Simulation summary

defect chalcopyrite HgIn2Te4 in I-4 by r2SCAN+rVV10 → ΔE_f -0.38 eV per atom
tantalum niobium carbide TaNb5C4 in C2/m by r²SCAN → ΔE_f -0.61 eV per atom